r2SCAN+rVV10 gives the reaction Al-O + H2O → Al-OH + H-O of one molecule with one Al-O bond in Zr2Al2O7 in the amorphous state (at one 1.81 Å bond picked for a low transition state, with the attacked Al bonded to 5 O, and the leaving O to 1 Al and 2 Zr at angles of 101° and 125° to the bond, in the product) (remark: a learned potential made the glass; other bonds change too; the attacked bond doesn't fully break) a Bader charge on the attacked Al atom of 2.52 e, a net atomic charge of the leaving O from Bader analysis of -1.41 e, a Bader charge q of the O from the incoming molecule of -1.47 e and a QTAIM charge of the transferred H atom of 0.66 e.

r2SCAN+rVV10 gives the reaction Al-O + H2 → Al-H + H-O of one molecule with one Al-O bond in Al2O3 in the amorphous state (after reaction at a single typical 1.78 Å bond, target Al originally 5-fold coordinated by O, leaving O 3-fold by Al at 129° and 136° to the bond) (remark: a learned potential made the glass; other bonds change too; the attacked bond doesn't fully break) a Bader charge on the attacked Al atom of 2.48 e, a net atomic charge of the leaving O from Bader analysis of -1.56 e, a net Bader charge on the reacting molecule's attacking H of -0.77 e and a QTAIM charge of the transferred H atom of 0.65 e.

r2SCAN+rVV10 predicts that the reaction Al-O + HF → Al-F + H-O of one molecule with one Al-O bond in HfAl2O5 in the amorphous state (in the absence of the molecule, at one typical unreacted 1.82 Å bond, where the Al to be attacked has 5 O ligands and the leaving O binds 3 Al at 98° and 132° to that bond) (remark: a learned potential made the glass) has a Bader charge on the attacked Al atom of 2.52 e and a net atomic charge of the leaving O from Bader analysis of -1.66 e.

r2SCAN+rVV10 gives the reaction Al-O + HF → Al-F + H-O of one molecule with one Al-O bond in amorphous Al2SiO5 (at one 1.72 Å bond picked for a low transition state, with the attacked Al bonded to 4 O, and the leaving O to 1 Si and 1 Al at an angle of 156° to the bond, in the product) (remark: a learned potential made the glass; other bonds change too; the molecule splits at another bond first; the attacked bond doesn't fully break) a Bader charge on the attacked Al atom of 2.53 e, a net atomic charge of the leaving O from Bader analysis of -1.55 e, a Bader charge q of the F from the incoming molecule of -0.90 e and a QTAIM charge of the transferred H atom of 0.68 e.

r2SCAN+rVV10 gives the reaction Al-N + HBr → Al-Br + H-N of one molecule with one Al-N bond in AlN in the amorphous state (at one 1.84 Å bond picked for a low transition state and for a low product, with the attacked Al bonded to 4 N, and the leaving N to 3 Al at angles of 104° and 120° to the bond, before the molecule comes) (remark: a learned potential made the glass) a Bader charge on the attacked Al atom of 2.41 e and a net atomic charge of the leaving N from Bader analysis of -2.33 e.

r2SCAN+rVV10 predicts that the reaction Al-O + H2O → Al-OH + H-O of one molecule with one Al-O bond in Al3O3N in the amorphous state (at one 1.85 Å bond picked for a low transition state, with the attacked Al bonded to 4 O and 1 N, and the leaving O to 3 Al at angles of 132° and 139° to the bond, in the product) (remark: a learned potential made the glass; other bonds change too) has a Bader charge on the attacked Al atom of 2.50 e, a net atomic charge of the leaving O from Bader analysis of -1.52 e, a Bader charge q of the O from the incoming molecule of -1.48 e and a QTAIM charge of the transferred H atom of 0.65 e.